DFT results

| compound | case | theory | remark | N-N bond length within the adsorbate [Å] | N-O bond length within the adsorbate [Å] |
|---|---|---|---|---|---|
| N$_2$O* on O-precovered Ir(111), 9.7 O nm⁻² | periodic surface cell of 1.03 square nanometres | rev-vdW-DF2 | the search may have missed a lower arrangement of the layer | 1.14 | 1.19 |